{"formula": "Rh2Si", "sg": "Pnma", "case": "(001) face, outer planes as cut: Si/Rh/Rh/Si at depths of 0.0/0.3/1.3/1.6 Å, axes: 5.5 × 3.9 × 7.4 Å", "xc": "r2SCAN+rVV10//rev-vdW-DF2", "remark": "not checked against measurements", "electron work function [eV]": 4.78}